Calculated properties

With PBEsol, we obtain for a Pt substitutional on Pd (site 4 of 4) in Co-Pd-Ni compound Co₇Pd₄Ni₃ (P3m1) (25% Pt-doped) a lattice constant a of 2.582 Å, a lattice constant c of 28.78 Å, a mean distance from the doped site to its 12 nearest neighbours of 2.660 Å and a change in volume per atom of 0.690 %.
Calculations on a Hf substitutional on Ca in Ca-Sc-Sn compound CaScSn₆ (P4/mmm) (1 of 4 replaced) with PBEsol yield a lattice constant a of 4.622 Å, a lattice constant c of 9.131 Å, a mean distance from the doped site to its 12 nearest neighbours of 3.233 Å and a change in volume per atom of -1.010 %.